We ran r2SCAN+rVV10 on Hf(NO3)4 adsorbed on a full inhibitor layer of acetylacetone (enol) (bound by Hacac → C5H7O2* + ½ H2; 2.7 per nm²) on pristine Cu(111) (slab cell with a surface area of 1.48 nm²) (remark: the inhibitors move aside, over an unknown barrier) and found that its shortest distance from the molecule's O to the surface's Cu is 2.04 Å, its shortest distance from the molecule's N to the surface's Cu is 2.00 Å, its height of the precursor's Hf above the undisturbed layer's top heavy atom is 0.8 Å and its net Bader charge of the adsorbed molecule is -1.51 e.